DFT results

Task: estimate the HSE06 result for a defect pair of P at the Si position and an O interstitial defect (P<sub>Si</sub>–O<sub>i</sub>) in zinc-blende Si<sub>0.5</sub>Ge<sub>0.5</sub> (space group F-43m) (chemically ordered alloy) (remark: P_Si–O_i(+1) can rearrange into a lower defect; shallow levels aren't counted).
Answer: sole stable charge state q 1 e

Q: What does HSE06 give for a defect pair of a substitutional Sb atom and an O interstitial defect (Sb<sub>Si</sub>–O<sub>i</sub>) in silicon (Si) (remark: shallow levels aren't counted)?
A: The sole stable charge state q is 1 e.